Calculated properties

Formula & Case & Functional & Remark & E$_{stored}$ (relaxed defect configuration) [eV] \\
\hline
WSe$_2$ & W primary knock-on atom (PKA), 2H polytype, coordination 6 to Se, 150-atom box at 0 K, r2SCAN+rVV10-relaxed lattice, recoil direction about 3° from [-1010], 38° away from a neighbour bond, impact parameter 1.6 Å relative to the W atom 2.9 Å ahead, single 42.8 eV recoil trajectory & RPBE on r2SCAN geometries & not checked against measurements & 9.12 \\